First-principles data

rhombohedral ordered KCl0.5Br0.5 (R-3m), (0001) biaxial strain, ε = -0.5% by DFT (r2SCAN) → lattice strain perpendicular to the (0001) planes 0.537 %
rhombohedral FePSe3 (R-3), (0001) biaxial strain, ε = -1.5% by PBE+D3(BJ) (remark: doubtful) → lattice strain perpendicular to the (0001) planes 2.757 %
hexagonal Ta2W3N5 (P-6m2), (0001) biaxial strain, ε = +2.4% by DFT-PBE → lattice strain perpendicular to the (0001) planes -1.455 %
h-BN (P63/mmc), +2% biaxial strain in the (0001) plane by rev-vdW-DF2 → lattice strain perpendicular to the (0001) planes 0.325 %
rhombohedral Fe2O3 (R-3c), (0001) biaxial strain, ε = -1% by DFT-PBEsol → lattice strain perpendicular to the (0001) planes 1.242 %
rhombohedral Li2TaNbO6 (R-3), (0001) biaxial strain, ε = +2.4% by DFT-PBEsol → lattice strain perpendicular to the (0001) planes -1.681 %
trigonal TiNbAlC (P-3m1), (0001) biaxial strain, ε = -0.75% by DFT-PBE → lattice strain perpendicular to the (0001) planes 0.430 %
trigonal Ga4Te2SeS (P3m1), (0001) biaxial strain, ε = +1.2% by PBE+D3(BJ) → lattice strain perpendicular to the (0001) planes -1.005 %
HfMoSe3Te (P3m1), +3% biaxial strain in the (0001) plane by rev-vdW-DF2 → lattice strain perpendicular to the (0001) planes -1.624 %
In3Ga4P7 (R3m), -3% biaxial strain in the (0001) plane by DFT-PBEsol → lattice strain perpendicular to the (0001) planes 1.618 %
trigonal WSSe (P-3m1), (0001) biaxial strain, ε = +1% by PBE+D3(BJ) → lattice strain perpendicular to the (0001) planes -0.341 %
MnFePtCo9 (P3m1), -2% biaxial strain in the (0001) plane by DFT-PBE → lattice strain perpendicular to the (0001) planes 1.121 %